GaAl3P2Sb2 (R3m) by PET-OMAD-S+D3(BJ) (machine-learned potential) → formation energy -0.17 eV per atom
alpha-SnO (P4/nmm), 2D form, 5 layers by optB88-vdW → electron affinity 3.58 eV; vs lab value: SnO (P4/nmm): electron affinity 3.8 eV (printed film about 4 nm thick, UPS)
1T-HfSe2 (P-3m1), sheet, 3 layers by PBE+D3(BJ) → cleavage energy 0.47 J/m²
AuAg3 (R-3m) by MACE-MPA-0 (machine-learned potential) → formation energy -0.02 eV per atom
Bi3TeSe2 (P3m1), Cl dopant on a Se site (Cl(Se)) (site 1 of 4), 8.33% Cl by rev-vdW-DF2 → lattice constant a 4.337 Å, lattice constant c 23.27 Å, mean distance from the doped site to its 3 nearest neighbours 3.010 Å, change in volume per atom 0.453 %
MnFe2Si (Fm-3m), (110) surface, 7.7 Å film by PBEsol (remark: doubtful) → magnetic moment 0.50 μB per atom
BaSeS (Cc) by PBE+D3(BJ) → electron effective mass 0.26 electron masses
HfSn3S4Se4 (Pm), 2D form, 1 layer by GLLB-SC → computed smallest direct gap 1.543 eV
CdZnS2 (P3m1) by Stillinger-Weber (force field) → volume 22.2 Å³ per atom
SnSi2Ge3(100) surface (Pmn2_1), 8.1 Å film, hydrogen-capped by HSE06 → computed band gap 1.84 eV
CaMgHf2P4 (P4/mmm), neutral Ca-on-Mg antisite (Ca(Mg)), 64-atom cell by PBE (remark: doubtful) → density of states within about 0.4 eV of the Fermi level 0.273 states/eV per atom
BiSb3Se3Te3 (Cm), neutral Se vacancy (V(Se)) (site 2 of 3), 30-atom cell, from the pure elements by LDA (remark: doubtful: it includes the strain energy of another functional's geometry) → formation energy 1.74 eV
SiC (P63/mmc), (10-10) surface, 7.4 Å film by PBE → density of states within about 0.2 eV of the Fermi level 0.411 states/eV per atom
ordered In0.5Ga0.25Al0.25Sb0.125As0.875 (Amm2) by HSE06 (remark: doubtful: it includes the strain energy of another functional's geometry) → energy of mixing from In2GaAlSb4 and In2GaAlAs4 in the Pmm2 structure 7.013 meV/atom
Zr6CN3 (R3) by LDA → density of states within about 0.4 eV of the Fermi level 0.540 states/eV per atom
ordered InTe0.5Se0.5 (R3m) by r2SCAN → computed band gap 0.36 eV